Relaxed structures from a DFT study of interstitial Ag in Al7BN8 (Cm)

They can include metastable forms and reference structures, such as a clean host or a free molecule. Learned potentials proposed many of the starting structures, and made any amorphous part.

A periodic cell (AgAl105B15N120, charge +2, atomic moments summing to 0.8 μB), relaxed in r2SCAN:
241
Lattice="9.7746 -9.1373 5.2844 -9.7746 -9.1373 -5.2844 4.8652 -9.1373 -10.5552" pbc="T T T"
Al -4.902 -18.27 -15.824
Al 0.056 -22.838 -13.124
Al 0.056 -19.804 -13.124
N -1.864 -19.703 -13.078
N -1.861 -17.013 -13.065
Al -4.827 -16.764 -13.131
Al 0.054 -16.815 -13.125
N 0.824 -21.321 -12.279
B -2.431 -18.325 -12.3
N 0.657 -18.304 -12.256
Al -2.387 -15.406 -12.263
N 0.866 -15.314 -12.253
N -4.222 -15.244 -12.252
N 2.992 -21.321 -10.66
N -1.907 -18.294 -10.668
N 2.976 -15.245 -10.658
N 3.068 -12.183 -10.554
N 3.128 -24.359 -10.517
Al 0.12 -21.321 -10.527
Al 4.884 -21.321 -10.54
Al -0.011 -18.292 -10.544
N 3.128 -18.282 -10.517
Al 0.114 -15.25 -10.524
Al -4.919 -15.248 -10.543
N -1.773 -15.232 -10.529
Al 4.872 -15.234 -10.539
Al -0.001 -12.184 -10.539
N -2.004 -12.184 -10.444
N 5.503 -25.908 -9.62
Al 2.483 -22.865 -9.64
N 5.519 -22.823 -9.608
N 0.614 -19.78 -9.624
Al 2.483 -19.776 -9.64
N 5.519 -19.818 -9.608
Al -2.392 -16.758 -9.634
N 0.6 -16.787 -9.623
Al 2.481 -16.796 -9.627
N -4.272 -16.729 -9.641
N 5.503 -16.734 -9.621
N -4.319 -13.748 -9.587
N 0.574 -13.682 -9.644
Al 2.475 -13.685 -9.644
N 5.467 -13.725 -9.631
N 0.574 -10.685 -9.644
Al 2.475 -10.682 -9.644
N 5.467 -10.642 -9.631
Al -2.45 -13.864 -9.499
N 8.158 -23.349 -8.135
N 8.159 -19.293 -8.136
Al 4.922 -22.932 -7.858
Ag 7.987 -21.321 -7.923
Al 0.067 -19.811 -7.854
Al 4.922 -19.71 -7.858
Al 4.933 -13.688 -7.852
Al 4.933 -10.68 -7.852
N 3.045 -22.957 -7.789
N 3.045 -19.684 -7.789
N 3.034 -16.883 -7.786
Al 0.067 -16.744 -7.846
Al 4.948 -16.74 -7.847
Al 9.828 -16.689 -7.84
N -1.847 -16.622 -7.794
N 7.913 -16.491 -7.781
N 7.911 -13.801 -7.793
Al -4.852 -13.711 -7.794
Al 0.07 -13.72 -7.84
N 3.013 -13.579 -7.806
N -6.757 -10.79 -7.794
N 3.013 -10.788 -7.806
Al -4.852 -10.655 -7.795
Al 0.07 -10.648 -7.84
N 3.034 -7.484 -7.786
N -1.851 -13.845 -7.74
N -1.851 -10.522 -7.74
N 10.287 -21.321 -7.053
N 0.66 -21.321 -6.996
Al 2.484 -21.321 -6.977
N 0.825 -18.278 -7.01
B 2.44 -18.261 -6.981
N 5.553 -18.26 -6.968
N 10.64 -18.19 -6.968
Al 7.389 -18.099 -6.98
N -4.069 -15.238 -6.994
B -2.433 -15.243 -6.951
N 0.654 -15.232 -6.988
Al 2.494 -15.226 -6.976
N 5.691 -15.211 -7.012
B 7.343 -15.179 -7.016
N 10.432 -15.2 -6.971
B -7.339 -12.183 -6.985
N -4.242 -12.183 -6.98
N 0.806 -12.184 -7.013
B 2.44 -12.184 -6.996
N 5.526 -12.184 -6.991
Al 7.365 -12.184 -6.967
N 5.691 -9.157 -7.012
N -4.069 -9.128 -6.994
B -2.433 -9.124 -6.951
N 0.654 -9.136 -6.988
Al 2.494 -9.141 -6.976
Al -2.399 -12.183 -6.946
N 5.614 -21.321 -6.819
B 6.855 -21.321 -6.197
N 2.964 -18.279 -5.395
N 12.751 -18.259 -5.373
N -1.91 -15.232 -5.38
N 7.867 -15.21 -5.384
N -6.799 -12.183 -5.405
N 2.973 -12.183 -5.409
N -1.91 -9.135 -5.38
N 2.964 -6.087 -5.395
Al 0.125 -18.258 -5.259
Al 4.856 -18.256 -5.259
Al -0.007 -15.225 -5.269
N 3.137 -15.228 -5.256
Al 5.014 -15.219 -5.256
Al 9.763 -15.213 -5.26
Al -4.898 -12.183 -5.255
Al 4.873 -12.183 -5.277
N -6.637 -9.162 -5.263
Al -0.007 -9.142 -5.269
N 3.137 -9.139 -5.256
Al 5.014 -9.147 -5.255
N -1.738 -6.118 -5.269
Al 0.125 -6.109 -5.259
N 3.025 -21.32 -5.212
N 8.002 -18.272 -5.245
Al 9.889 -18.254 -5.24
N -1.75 -12.183 -5.236
Al 0.127 -12.184 -5.247
N 8.021 -12.183 -5.249
Al -4.761 -9.142 -5.24
Al 4.813 -21.321 -5.021
Al -2.389 -16.783 -4.351
N 5.502 -16.775 -4.357
N 0.613 -16.72 -4.355
Al 2.486 -16.713 -4.375
Al 7.382 -16.746 -4.35
N 0.617 -13.73 -4.352
Al 2.499 -13.734 -4.37
N 5.499 -13.677 -4.362
Al 7.377 -13.666 -4.36
N 5.499 -10.69 -4.361
Al 7.378 -10.7 -4.359
Al -7.287 -10.644 -4.364
N 0.617 -10.637 -4.352
Al 2.498 -10.632 -4.37
Al -7.256 -7.676 -4.371
Al 2.486 -7.653 -4.375
Al -2.389 -7.583 -4.351
N 0.612 -7.646 -4.355
N 0.57 -19.811 -4.344
Al 2.433 -19.801 -4.334
N 5.455 -19.756 -4.303
N 10.375 -16.718 -4.339
Al 12.256 -16.707 -4.342
N -4.27 -13.679 -4.346
Al -2.388 -13.672 -4.346
N 10.389 -13.725 -4.34
N -4.27 -10.688 -4.346
Al -2.388 -10.695 -4.346
N -4.278 -7.589 -4.344
N 0.57 -4.556 -4.344
Al 2.434 -4.566 -4.334
Al 7.324 -19.64 -4.216
Al -4.621 -4.747 -2.674
Al 0.08 -16.759 -2.578
Al 9.841 -16.761 -2.562
N 3.036 -16.652 -2.552
Al 4.955 -16.745 -2.583
Al 0.09 -13.693 -2.572
Al 4.97 -13.719 -2.589
Al 9.841 -13.694 -2.57
Al 0.09 -10.674 -2.573
Al 4.97 -10.647 -2.589
N 3.036 -7.714 -2.552
Al 0.08 -7.608 -2.578
Al 4.955 -7.622 -2.582
Al 0.046 -4.582 -2.562
N -1.829 -16.863 -2.506
N 7.927 -16.883 -2.51
N 3.054 -13.829 -2.528
N -1.825 -13.573 -2.509
N 7.93 -13.58 -2.519
N -1.825 -10.794 -2.509
N 7.931 -10.786 -2.518
N 3.054 -10.538 -2.527
N -1.829 -7.504 -2.506
N -1.883 -4.691 -2.527
N 3.017 -4.439 -2.509
N 5.723 -12.183 -1.76
N 0.648 -18.274 -1.707
Al 2.488 -18.277 -1.698
B 2.474 -15.283 -1.749
Al -2.37 -15.21 -1.693
N 0.829 -15.233 -1.734
N 5.557 -15.237 -1.738
Al 7.392 -15.231 -1.706
N 10.6 -15.227 -1.726
B 12.214 -15.243 -1.697
B -2.412 -12.183 -1.718
N 0.688 -12.183 -1.693
Al 2.527 -12.183 -1.719
B 7.36 -12.183 -1.736
Al -2.37 -9.157 -1.693
N 0.829 -9.134 -1.734
B 2.474 -9.084 -1.749
N 5.557 -9.129 -1.738
Al 7.392 -9.136 -1.705
B -2.411 -6.167 -1.684
N 0.648 -6.093 -1.707
Al 2.488 -6.09 -1.698
Al -2.408 -3.046 -1.731
N 0.799 -3.046 -1.729
N 3.009 -15.316 -0.241
N 3.009 -9.051 -0.242
N 7.905 -12.183 -0.146
Al 0.126 -15.243 0.02
Al 4.912 -15.247 -0.026
Al 5.094 -12.184 -0.001
Al 9.784 -12.184 0.002
Al 0.126 -9.124 0.02
Al 4.912 -9.121 -0.025
N 8.037 -9.111 0.016
N 3.138 -6.067 0.022
Al 5.013 -6.088 0.045
Al 0.105 -3.046 0.023
N 3.172 -12.184 0.066
Al 2.515 -13.838 0.744
Al 2.515 -10.529 0.744
N 5.597 -13.744 0.842
N 5.598 -10.624 0.842
Al 7.454 -13.738 0.869
Al 7.455 -10.629 0.869
Al 2.519 -7.553 0.913
N 5.496 -7.641 0.94
Al 2.488 -4.585 0.92
Al 5.154 -10.483 2.611
Al 9.82 -10.647 2.723
N 7.891 -10.538 2.758
B 7.364 -9.063 3.601

A periodic cell (AgAl42B6N48, charge +2, atomic moments summing to 0.7 μB), relaxed in r2SCAN with forces of up to 0.21 eV/Å left:
97
Lattice="9.7657 0 0.0055 4.8829 -9.1373 0.0027 -0.0177 0 -10.5579" pbc="T T T"
Al 4.953 -6.121 -10.508
Al 9.737 -6.121 -10.537
N 7.988 -3.062 -10.518
Al 9.84 -3.054 -10.475
Al 4.88 -3.047 -10.535
N 3.104 -0.015 -10.5
Al 4.983 -0.015 -10.52
Al 9.728 -0.022 -10.537
Al 12.238 -7.628 -9.657
N 5.466 -4.564 -9.667
N 10.342 -4.614 -9.653
Al 12.21 -4.618 -9.669
N 5.465 -7.664 -9.624
Al 7.334 -7.708 -9.557
N 10.364 -7.611 -9.641
Al 7.344 -4.566 -9.648
N 5.469 -1.559 -9.627
Al 7.347 -1.559 -9.625
Al 2.462 -1.454 -9.555
N 10.362 -1.506 -9.615
Al 4.923 -7.62 -7.853
Al 9.821 -7.647 -7.862
N 12.782 -7.524 -7.866
N 3.027 -4.682 -7.876
Al 4.939 -4.591 -7.876
Al 9.822 -4.575 -7.867
N 7.905 -7.778 -7.767
N 7.907 -4.465 -7.825
N 7.896 -1.64 -7.817
Al 4.947 -1.514 -7.84
Al 9.809 -1.531 -7.846
N 3.034 -1.382 -7.763
B 12.227 -6.177 -7.092
N 10.573 -6.115 -7.056
Al 12.246 -9.13 -6.977
N 5.537 -6.104 -7.025
Al 7.367 -6.114 -7.006
N 5.69 -3.054 -7.034
N 10.433 -3.053 -7.027
Al 2.504 -3.045 -7.032
B 7.329 -3.002 -7.039
N 0.806 -0.005 -7.002
B 2.436 -0.007 -6.972
N 5.526 -0.005 -6.982
N 12.764 -6.176 -5.628
N 7.877 -2.959 -5.517
N 2.966 -0.011 -5.359
Al 4.981 -9.126 -5.256
Al 4.887 -6.098 -5.306
N 8.013 -6.129 -5.282
Al 9.863 -6.144 -5.303
N 3.133 -3.089 -5.272
Al 5.033 -3.078 -5.263
Al 9.756 -3.003 -5.333
Al 4.872 -0.003 -5.268
N 12.88 -9.103 -5.249
Al 12.133 -4.687 -4.747
Al 7.514 -4.514 -4.589
Al 7.344 -7.585 -4.358
N 5.616 -4.626 -4.393
N 10.302 -4.543 -4.439
Al 2.47 -1.579 -4.394
Al 7.365 -1.464 -4.395
N 10.367 -1.549 -4.356
N 5.466 -7.584 -4.331
N 10.363 -7.637 -4.337
Al 12.261 -7.575 -4.341
N 5.473 -1.518 -4.347
N 12.515 -5.455 -3.158
N 7.919 -4.355 -2.747
Al 4.905 -7.69 -2.573
Al 9.825 -7.625 -2.572
Al 6.043 -4.72 -2.593
Al 9.817 -4.552 -2.632
Ag 3.714 -3.85 -2.553
Al 5.033 -1.501 -2.564
Al 9.799 -1.482 -2.605
N 12.794 -7.917 -2.472
N 7.914 -7.547 -2.451
N 3.016 -1.645 -2.457
N 7.909 -1.349 -2.536
Al 12.16 -6.376 -1.675
N 10.338 -6.079 -1.715
N 5.606 -3.073 -1.704
N 10.579 -2.987 -1.69
Al 7.477 -2.897 -1.686
N 0.662 -0.034 -1.7
N 5.696 -0.002 -1.711
B 7.366 -0.047 -1.723
N 5.815 -6.275 -1.646
Al 2.482 -0.021 -1.649
B 7.274 -6.589 -1.432
B 2.254 -2.639 -1.438
N 7.859 -6.194 -0.085
N 2.942 -2.981 -0.104
N 7.857 -0.042 -0.118
N 12.872 -6.106 -0.019

A periodic cell (AgAl42B6N48, charge +3), relaxed in r2SCAN with forces of up to 0.37 eV/Å left:
97
Lattice="9.7657 0 0.0055 4.8829 -9.1373 0.0027 -0.0177 0 -10.5579" pbc="T T T"
Al 4.955 -6.075 -10.511
Al 9.72 -6.09 -10.514
N 12.842 -6.091 -10.505
Al 9.837 -3.063 -10.507
Al 4.837 -3.049 -10.517
N 7.959 -3.047 -10.508
N 2.947 -0.002 -10.516
Al 9.728 -0.001 -10.512
N 7.747 0 -10.441
Al 4.742 0 -10.284
N 5.408 -7.635 -9.631
Al 7.28 -7.618 -9.605
N 10.312 -7.592 -9.572
Al 2.452 -4.572 -9.626
Al 7.335 -4.567 -9.623
N 10.343 -4.599 -9.617
N 5.46 -4.54 -9.621
Al 2.398 -1.523 -9.608
N 5.429 -1.544 -9.575
N 10.291 -1.503 -9.627
Al 12.18 -7.464 -9.476
Al 7.297 -1.675 -9.479
N 7.881 -7.752 -7.791
Al 4.932 -7.599 -7.827
Al 9.788 -7.612 -7.776
N 3.007 -4.687 -7.812
Al 4.921 -4.58 -7.848
Al 9.805 -4.558 -7.844
N 7.891 -4.456 -7.809
Al 4.905 -1.526 -7.779
Al 9.814 -1.54 -7.824
N 3 -1.389 -7.794
N 12.786 -7.484 -7.713
N 7.9 -1.657 -7.716
N 5.528 -6.081 -7
Al 7.36 -6.092 -6.974
N 10.566 -6.076 -6.988
B 12.204 -6.016 -6.981
N 5.684 -3.061 -6.992
B 7.321 -3.128 -6.983
N 10.412 -3.056 -6.997
Al 2.478 -3.05 -6.979
N 0.799 0 -7.023
B 2.435 -0.002 -7.006
N 5.531 -0.001 -6.951
Al 7.362 -0.002 -6.942
N 12.747 -5.989 -5.474
N 7.863 -3.154 -5.478
N 3.002 -0.003 -5.416
Al 4.887 -6.071 -5.289
N 8.025 -6.104 -5.259
Al 9.768 -3.068 -5.285
N 3.143 -3.038 -5.263
Al 0.175 -0.001 -5.26
Al 9.875 -6.065 -5.239
Al 4.993 -3.074 -5.242
Al 4.882 -0.002 -5.242
N 8.009 0 -5.135
Al 12.233 -7.464 -4.511
Al 7.35 -1.677 -4.513
N 5.559 -7.579 -4.419
Al 7.409 -7.602 -4.409
N 10.441 -1.56 -4.417
Al 2.524 -1.541 -4.412
N 10.378 -7.632 -4.308
N 5.494 -4.599 -4.319
Al 7.377 -4.647 -4.346
Al 2.493 -4.495 -4.35
N 10.377 -4.54 -4.315
N 5.494 -1.508 -4.31
N 13.018 -7.131 -2.828
N 8.133 -2.008 -2.832
Al 5.114 -7.435 -2.66
Al 9.995 -1.704 -2.657
Ag 12.844 -9.136 -2.615
Al 9.76 -7.538 -2.566
Al 9.823 -4.6 -2.55
Al 4.944 -4.539 -2.553
Al 4.876 -1.601 -2.568
N 7.868 -7.534 -2.512
N 7.925 -4.806 -2.485
N 3.043 -4.332 -2.491
N 2.98 -1.616 -2.514
N 0.456 -0.004 -1.781
B 7.335 -6.071 -1.659
N 10.419 -6.109 -1.672
N 5.743 -6.03 -1.675
Al 12.246 -5.937 -1.67
Al 7.364 -3.203 -1.673
B 2.45 -3.068 -1.664
N 10.623 -3.106 -1.672
N 5.536 -3.028 -1.673
Al 2.418 -0.002 -1.716
N 10.49 -9.136 -1.562
B 6.79 -0.001 -0.854
N 7.852 -6.111 -0.091
N 2.968 -3.031 -0.095

A periodic cell (AgAl105B15N120, charge +3), relaxed in r2SCAN:
241
Lattice="9.7746 -9.1373 5.2844 -9.7746 -9.1373 -5.2844 4.8652 -9.1373 -10.5552" pbc="T T T"
Al 0.058 -22.853 -13.135
Al 0.071 -19.785 -13.127
N -1.846 -19.662 -13.066
N -1.846 -16.888 -13.066
Al -4.831 -16.759 -13.128
Al 0.07 -16.765 -13.127
Al 0.058 -13.697 -13.136
N 0.808 -21.329 -12.289
B -2.432 -18.275 -12.283
N -4.229 -15.261 -12.26
N 0.808 -15.221 -12.29
N 0.671 -18.275 -12.244
Al -2.391 -15.252 -12.249
N 2.994 -21.418 -10.795
N 2.994 -15.132 -10.795
N -1.893 -18.275 -10.661
N -1.912 -12.202 -10.662
N 3.116 -24.396 -10.542
Al 0.103 -21.339 -10.54
Al -0.004 -18.275 -10.54
Al -4.898 -15.246 -10.548
N -1.758 -15.236 -10.518
Al 0.103 -15.211 -10.54
Al -0.016 -12.188 -10.547
N 3.116 -12.154 -10.541
Al 4.855 -9.138 -10.532
N 3.153 -18.275 -10.447
Al 2.49 -19.945 -9.818
Al 2.49 -16.605 -9.819
N 5.579 -19.84 -9.723
N 5.579 -16.71 -9.724
N 5.482 -25.918 -9.62
Al 2.495 -22.916 -9.649
N 5.479 -22.82 -9.62
N 0.638 -19.781 -9.613
N 0.638 -16.769 -9.613
N -4.272 -16.734 -9.629
Al -2.405 -16.731 -9.645
Al -2.406 -13.752 -9.626
N -4.286 -13.744 -9.624
N 0.616 -13.685 -9.624
N 5.48 -13.73 -9.62
Al 2.495 -13.634 -9.649
N 0.574 -10.677 -9.64
Al 2.462 -10.676 -9.645
N 5.482 -10.632 -9.619
N 3.282 -20.294 -8.131
N 3.282 -16.257 -8.132
Al 5.162 -19.996 -7.957
Al 5.162 -16.554 -7.957
Al 0.032 -19.897 -7.872
Ag 3.138 -18.277 -7.923
Al 0.032 -16.652 -7.872
Al 0.062 -13.691 -7.851
Al 0.044 -10.641 -7.859
N 3.035 -23.094 -7.794
Al 4.946 -22.913 -7.847
N 7.921 -22.733 -7.776
N 7.86 -19.913 -7.809
Al 9.796 -19.809 -7.839
Al 9.796 -16.742 -7.839
N -1.838 -16.643 -7.796
N 7.86 -16.638 -7.809
N -1.85 -13.837 -7.786
N 7.921 -13.818 -7.777
Al -4.819 -13.696 -7.848
Al 4.947 -13.637 -7.848
N 3.035 -13.456 -7.794
N 3.019 -10.763 -7.799
Al -4.812 -10.673 -7.839
Al 4.943 -10.654 -7.843
N -1.873 -10.533 -7.811
N 3.019 -7.512 -7.799
N -6.732 -10.797 -7.74
N 5.348 -18.275 -7.077
Al 2.5 -21.499 -6.972
N 5.754 -21.417 -6.967
N 0.668 -21.335 -6.972
N 10.399 -21.317 -6.984
Al 7.355 -18.275 -7.015
N 10.549 -18.275 -7.007
N -4.058 -15.23 -7.013
B -2.447 -15.208 -6.982
N 0.668 -15.214 -6.972
N 10.399 -15.234 -6.984
Al 2.5 -15.052 -6.973
N 5.755 -15.133 -6.967
B -7.318 -12.2 -6.95
N -4.23 -12.185 -6.988
Al -2.391 -12.178 -6.977
N 0.806 -12.163 -7.017
N 5.546 -12.152 -6.976
Al 7.384 -12.16 -6.965
B 2.452 -12.123 -7.016
N -4.078 -9.137 -7.015
B -2.445 -9.137 -7
N 0.638 -9.138 -6.999
Al 2.476 -9.138 -6.973
N 5.712 -9.138 -7.001
B 7.34 -21.42 -6.947
N 0.787 -18.275 -6.859
B 7.34 -15.13 -6.947
B 1.952 -18.274 -6.141
N 12.726 -18.275 -5.399
N -1.922 -15.233 -5.399
N 7.863 -15.21 -5.377
N -6.796 -12.185 -5.385
N 2.98 -12.165 -5.391
N -1.913 -9.137 -5.414
N 2.98 -6.11 -5.391
N 7.941 -18.275 -5.278
Al 9.853 -18.275 -5.258
Al -0.032 -15.208 -5.264
Al 9.759 -15.224 -5.262
Al -4.892 -12.177 -5.269
N -1.749 -12.18 -5.256
Al 0.127 -12.173 -5.258
Al 4.878 -12.166 -5.264
Al -0.013 -9.138 -5.282
N 3.135 -9.137 -5.259
Al 0.127 -6.101 -5.258
N 3.118 -21.326 -5.247
Al 5.003 -21.346 -5.239
N 2.903 -18.274 -5.161
Al 4.892 -18.275 -5.248
N 3.117 -15.223 -5.247
Al 5.003 -15.203 -5.239
N 8.016 -12.176 -5.234
N -6.635 -9.138 -5.237
Al -4.757 -9.138 -5.247
Al 5.008 -9.137 -5.249
Al -0.079 -18.275 -5.011
N 5.463 -19.776 -4.364
Al 7.362 -19.78 -4.361
N 5.463 -16.773 -4.364
Al 7.363 -16.77 -4.362
N 10.349 -16.735 -4.355
Al 12.236 -16.737 -4.36
N -4.274 -13.675 -4.356
Al -2.401 -13.666 -4.378
N 0.617 -13.73 -4.362
Al 2.497 -13.697 -4.351
N -4.267 -10.683 -4.351
Al -2.387 -10.685 -4.37
Al 7.37 -10.681 -4.361
N 0.614 -10.63 -4.368
Al 2.492 -10.618 -4.365
Al 2.492 -7.657 -4.365
N -4.267 -7.592 -4.35
Al -2.387 -7.589 -4.371
N 0.614 -7.645 -4.368
Al 2.497 -4.577 -4.352
N 0.617 -4.545 -4.362
N 0.577 -19.837 -4.314
Al -2.455 -16.755 -4.342
N 0.577 -16.712 -4.314
N 5.489 -13.669 -4.339
Al 7.368 -13.661 -4.342
N 10.39 -13.728 -4.339
N 5.502 -10.679 -4.344
Al -7.275 -10.626 -4.35
Al -7.275 -7.65 -4.349
Al 2.443 -19.967 -4.21
Al 2.443 -16.582 -4.21
Al 9.819 -16.772 -2.574
Al 4.963 -16.738 -2.555
Al 0.071 -13.7 -2.588
Al 4.955 -13.715 -2.563
Al 9.837 -13.721 -2.566
N -1.851 -13.605 -2.55
Al 0.087 -10.674 -2.594
Al 4.955 -10.648 -2.574
Al 0.087 -7.602 -2.595
Al 4.955 -7.625 -2.575
N -1.851 -4.67 -2.551
Al 0.07 -4.575 -2.588
N -1.867 -16.882 -2.52
N 7.902 -16.879 -2.527
Al 0.038 -16.747 -2.513
N 3.043 -16.615 -2.456
N 3.042 -13.837 -2.513
N 7.925 -13.575 -2.501
N -1.828 -10.779 -2.519
N 7.937 -10.77 -2.511
N 3.044 -10.533 -2.523
N 3.044 -7.742 -2.523
N -1.828 -7.496 -2.52
N 3.042 -4.438 -2.513
N 0.835 -9.138 -1.765
N 0.65 -18.275 -1.702
Al 2.493 -18.274 -1.661
B 12.226 -15.289 -1.732
Al -2.4 -15.236 -1.705
N 0.82 -15.22 -1.715
B 2.457 -15.212 -1.666
N 5.544 -15.226 -1.704
Al 7.383 -15.234 -1.692
N 10.58 -15.25 -1.732
B -2.414 -12.25 -1.749
N 0.674 -12.193 -1.746
Al 2.508 -12.185 -1.71
N 5.717 -12.181 -1.729
B 7.328 -12.204 -1.698
Al -2.36 -9.137 -1.72
B 2.479 -9.138 -1.744
N 5.547 -9.137 -1.718
Al 7.369 -9.137 -1.706
N 0.674 -6.082 -1.746
Al 2.508 -6.089 -1.71
B -2.414 -6.026 -1.749
N 0.82 -3.055 -1.715
Al -2.4 -3.039 -1.705
N 3.017 -9.138 -0.153
N 2.979 -15.228 -0.1
N 7.853 -12.178 -0.115
Al 0.127 -15.237 0.039
Al 4.883 -15.235 0.015
N 8.025 -15.232 0.029
Al 0.033 -12.208 -0.036
N 3.153 -12.212 0.011
Al 5.016 -12.202 0.022
Al 9.743 -12.204 0.02
Al 0.223 -9.138 -0.004
Al 4.897 -9.137 -0.006
Al 0.034 -6.067 -0.036
N 3.153 -6.064 0.01
Al 5.015 -6.073 0.021
Al 0.127 -3.039 0.04
N 7.916 -9.137 0.057
Al 2.502 -13.676 0.929
N 5.501 -13.738 0.928
Al 7.374 -13.745 0.907
Al 2.573 -10.693 0.858
Al 7.32 -10.657 0.943
N 5.457 -10.645 0.935
Al 2.574 -7.583 0.857
N 5.457 -7.63 0.935
Al 2.503 -4.599 0.928
Al 9.813 -10.666 2.771
N 7.908 -10.53 2.765
B 7.325 -9.138 3.577

A periodic cell (AgAl42B6N48, charge +1), relaxed in r2SCAN with forces of up to 0.12 eV/Å left:
97
Lattice="9.7657 0 0.0055 4.8829 -9.1373 0.0027 -0.0177 0 -10.5579" pbc="T T T"
N 8.007 -9.134 -10.526
Al 5.027 -6.093 -10.536
Al 9.763 -6.092 -10.518
N 12.886 -6.093 -10.499
N 8.008 -3.05 -10.525
Al 4.868 -3.037 -10.548
Al 9.863 -3.023 -10.506
Al 4.98 -0.024 -10.509
Al 9.751 -0.011 -10.545
Al 12.231 -7.747 -9.791
Al 2.466 -4.44 -9.796
N 5.553 -7.642 -9.689
Al 7.402 -7.629 -9.66
Al 7.402 -4.557 -9.66
N 5.553 -4.542 -9.689
N 10.364 -7.599 -9.589
N 10.365 -4.585 -9.588
N 5.48 -1.554 -9.595
Al 7.365 -1.585 -9.61
Al 2.482 -1.462 -9.612
N 10.363 -1.492 -9.592
N 13.007 -8.127 -8.133
N 3.242 -4.063 -8.136
Ag 12.774 -6.095 -7.971
Al 5.07 -7.743 -7.917
Al 5.071 -4.443 -7.916
N 7.885 -7.697 -7.781
Al 9.778 -7.664 -7.82
N 7.884 -4.491 -7.781
Al 9.777 -4.521 -7.82
N 7.909 -1.778 -7.752
Al 4.927 -1.504 -7.824
Al 9.81 -1.543 -7.821
N 3.025 -1.273 -7.754
N 5.433 -6.094 -7.02
Al 7.31 -6.094 -6.958
N 5.732 -3.006 -6.96
B 7.332 -3.044 -6.957
Al 2.48 -2.895 -6.979
Al 7.364 -0.154 -6.976
N 0.849 -0.041 -6.962
B 2.449 -0.003 -6.96
N 10.412 -9.129 -6.947
N 10.412 -3.055 -6.947
N 10.415 -6.091 -6.771
B 11.746 -6.092 -6.274
N 7.844 -9.117 -5.36
N 7.843 -3.07 -5.361
Al 4.846 -6.094 -5.261
N 7.863 -6.093 -5.199
N 12.617 -6.093 -5.158
N 3.084 -3.045 -5.241
Al 4.965 -3.041 -5.238
Al 9.729 -3.046 -5.234
Al 0.082 -0.008 -5.241
Al 4.846 -0.003 -5.237
N 7.968 -0.004 -5.238
Al 9.672 -6.092 -5.026
Al 2.462 -1.529 -4.356
Al 7.346 -1.52 -4.353
N 10.315 -7.65 -4.281
N 5.418 -7.592 -4.342
Al 7.295 -7.604 -4.318
N 5.417 -4.594 -4.342
Al 7.295 -4.582 -4.319
N 10.315 -4.534 -4.28
N 5.469 -1.502 -4.34
N 10.351 -1.546 -4.337
Al 12.185 -7.743 -4.228
Al 2.419 -4.443 -4.232
Al 4.929 -1.535 -2.566
Al 9.811 -1.513 -2.563
N 12.785 -7.763 -2.461
Al 4.93 -7.633 -2.549
Al 9.797 -7.62 -2.501
N 7.889 -7.484 -2.495
N 7.887 -4.701 -2.496
Al 4.931 -4.552 -2.548
Al 9.796 -4.564 -2.5
N 3.02 -4.423 -2.466
N 3.014 -1.629 -2.538
N 7.897 -1.42 -2.535
N 5.69 -6.092 -1.737
B 7.326 -6.093 -1.708
N 10.42 -6.091 -1.678
Al 12.258 -6.093 -1.683
B 2.449 -2.977 -1.713
N 5.53 -3.038 -1.708
Al 7.365 -3.047 -1.684
N 10.567 -3.027 -1.703
B 7.332 -0.07 -1.71
N 0.647 -0.009 -1.712
Al 2.481 -0.001 -1.687
N 5.683 -0.019 -1.706
N 2.98 -2.95 -0.212
N 7.864 -0.099 -0.21
N 7.899 -6.093 -0.125
